{"compound": "P21/c NdSe2(100) grown on R-3m RbSmSe2(10-11), lattice match 2", "method": "r2SCAN+rVV10", "work of separation [J/m²]": 0.387, "shortest distance across [Å]": 2.91, "interface dipole [eV]": 1.64}
{"compound": "P63/mmc Na3Sb(10-11)/Fm-3m RbI(100) interface", "method": "r2SCAN+rVV10 with HSE06 band edges", "valence offset (film less substrate) [eV]": 3.29, "conduction offset (film less substrate) [eV]": -0.432}
{"compound": "P63/mmc InGaO3(10-12) on R-3m RbSmO2(10-11)", "method": "r2SCAN+rVV10", "work of separation [J/m²]": 1.17, "shortest distance across [Å]": 1.90, "interface dipole [eV]": 3.51}
{"compound": "Pm-3m HfIr3(110) grown on Fd-3m La2Hf2O7(110)", "method": "r2SCAN+rVV10", "remark": "this method failed a lab check: work of separation", "work of separation [J/m²]": 1.52}
{"compound": "In2SbP", "space_group": "I-42d", "method": "r2SCAN+rVV10", "density [g/cm³]": 5.35, "energy above competing phases [meV/atom]": 22, "cohesive energy [eV/atom]": 3.16}
{"compound": "Pd6Cu3Sn", "space_group": "P21/m", "method": "DFT-r2SCAN", "bulk modulus [GPa]": 165}
{"compound": "Fm-3m ErSb(100) on P213 RuSi(100)", "method": "r2SCAN+rVV10", "remark": "this method failed a lab check: work of separation", "work of separation [J/m²]": 1.97}
{"compound": "Fm-3m Al(111) grown on R-3 ZnPtF6(01-12)", "method": "r2SCAN+rVV10", "remark": "this method failed a lab check: work of separation", "work of separation [J/m²]": 2.62}
{"compound": "P-3m1 TiTe2(0001)/R-3m CaCN2(01-12) contact", "method": "r2SCAN+rVV10 with HSE06 band edges", "remark": "this method failed a lab check: a barrier's change between two metals on one substrate", "electron barrier [eV]": 4.03, "hole barrier [eV]": 0.825}
{"compound": "TiN(001)/Ta-terminated Ta2N(0001) interface", "method": "r2SCAN+rVV10", "work of separation [J/m²]": 3.35, "spacing [Å]": 2.03}
{"compound": "1L-LaOBr/1L-In2Se3-tet", "method": "HSE06 with r2SCAN's spin-orbit shift", "calculated lower sheet's gap [eV]": 1.50, "calculated upper sheet's gap [eV]": 5.54}
{"compound": "1L-Bi2Te3 contacted by NbC(100)", "method": "r2SCAN+rVV10", "unrelaxed work of separation [J/m²]": 0.631, "spacing [Å]": 3.04, "work function of the contact [eV]": 3.69, "change of vacuum level on adding the sheet [eV]": 0.482}
{"compound": "Fm-3m NdN(100)/I-4 Cu2ZnSnS4(100) interface", "method": "r2SCAN+rVV10 with HSE06 band edges", "remark": "4f levels left out", "valence offset (film less substrate) [eV]": -0.456, "conduction offset (film less substrate) [eV]": -1.29}
{"compound": "P63/mmc C(0001)/Cmcm Ca3VN3(010) contact", "method": "r2SCAN+rVV10 with HSE06 band edges", "remark": "this method failed a lab check: a barrier's change between two metals on one substrate", "electron barrier [eV]": 1.39, "hole barrier [eV]": 0.514}
{"compound": "Pm-3m FeNi3(100) grown on Fm-3m LuS(100)", "method": "r2SCAN+rVV10", "work of separation [J/m²]": 2.62, "shortest distance across [Å]": 2.44, "contact potential [eV]": 2.50}
{"compound": "Fm-3m Pt(110) grown on P63/mmc AgAlO2(10-10)", "method": "r2SCAN+rVV10", "remark": "this method failed a lab check: work of separation", "work of separation [J/m²]": 1.56}